| compound | symmetry | case | method | remark | DOS near E_F (about ±0.2 eV) [states/eV per atom] |
|---|---|---|---|---|---|
| Pt3Au | C2/c | (001) slab, 4.6 Å slab | DFT-PBEsol | doubtful | 1.456 |
| LaNi2SiGe | I4mm | (110) slab, 6.2 Å slab | DFT (LDA) | - | 0.670 |